formula, space group, system, theory, remark, work function Φ [eV]
BaSr8Ca4, "I4/m, No. 87", "(100) slab, 7.4 Å thick", HSE03, -, 2.62
C54 RuAl2, -, "(010) slab, 12.0 Å thick", PBEsol, -, 4.83
Mg4NbRh5, "P4/mmm, No. 123", "(101) slab, 12.2 Å thick", HSE12, -, 3.58
PtNi2Cu3, Cm, "(010) surface, 5.2 Å film", r2SCAN, doubtful, 4.61